At the r²SCAN-D4//ωB97X-D3(BJ) level, gaseous ZnMeI (name: iodo(methyl)zinc) (remark: not checked against measurements) shows an adiabatic ionization energy of 9.33 eV and an adiabatic electron affinity of 0.47 eV.